First-principles data

crystal, case, theory, remark, result
α-quartz SiO₂(0001) with a geminal silanol density of 9.7 nm⁻², "etch step (*O)SiF3 + HCl(g) + H2O(g) → *OH + H2O(g) + SiClF3(g) (HCl breaking the last Si-O back bond, with H2O as the proton's relay; once the site has reacted with 1 HF), 1.44 nm² cell", HSE06-D3(BJ)//r2SCAN+rVV10 with a ωB97M-V cluster correction, not checked against measurements; a proton is already shared or passed in the adsorbed state, co-adsorption energy of both molecules before reaction (negative if bound) -0.85 eV
Si(111) terminated with one H per outermost Si atom, "etch step (*Si)SiBr3 + HF(g) + H2O(g) → *SiH + H2O(g) + SiBr3F(g) (HF breaking the last Si-Si back bond, with H2O as the proton's relay), 1.15 nm² cell", r2SCAN+rVV10, not checked against measurements, "co-adsorption energy of both molecules before reaction (negative if bound) -0.77 eV; reaction energy (from the separated reactants to the separated products) -0.97 eV; reaction energy (from the separated reactants to the adsorbed products, before desorption) -1.40 eV; desorption energy of both gaseous products 0.42 eV"
Ge(110) with a single hydrogen atom chemisorbed on each first-layer germanium atom, "etch step (*Ge)(*GeH)2GeH + HF(g) + H2O(g) → (*Ge)(*GeH)GeHF + *GeH2 + H2O(g) (HF breaking the Ge-Ge chain bond, with H2O as the proton's relay), 1.36 nm² cell", r2SCAN+rVV10, not checked against measurements, "co-adsorption energy of both molecules before reaction (negative if bound) -0.72 eV; reaction energy (from the separated reactants to the separated products) 0.55 eV; reaction energy (from the separated reactants to the adsorbed products, before desorption) 0.24 eV; desorption energy of the gaseous product 0.30 eV"
amorphous Si3N4 with 4.3 NH2 and 4.3 NH per nm², "etch step (*N)2(*NH)SiF + HF(g) + H2O(g) → (*N)(*NH)SiF2 + *NH + H2O(g) (HF breaking the Si-N back bond (to *N), with H2O as the proton's relay), at the Si that starts bonded to F at 1.61, N at 1.70, N at 1.78 and N at 1.82 Å, whose 1.78 Å bond breaks, 1.16 nm² cell", r2SCAN+rVV10, "not checked against measurements; one patch of a glass that a learned potential made; one site of one small amorphous model; the surface is metastable, as it has a lower form", "co-adsorption energy of both molecules before reaction (negative if bound) -1.42 eV; reaction energy (from the separated reactants to the separated products, at the best site found) -2.26 eV"
"4H-SiC(0001), with one OH on each top Si atom", "etch step (*C)3Si(OH) + HF(g) + HF(g) → (*C)2SiF(OH) + *CH + HF(g) (HF breaking the Si-C back bond, with a second HF as the proton's relay), 0.98 nm² cell", HSE06-D3(BJ)//r2SCAN+rVV10 with a ωB97M-V cluster correction, not checked against measurements; on the hexagonally stacked one of this polytype's two terraces, "co-adsorption energy of both molecules before reaction (negative if bound) -0.98 eV; reaction energy (from the separated reactants to the separated products) 1.56 eV; reaction energy (from the separated reactants to the adsorbed products, before desorption) 1.18 eV; desorption energy of the gaseous product 0.39 eV"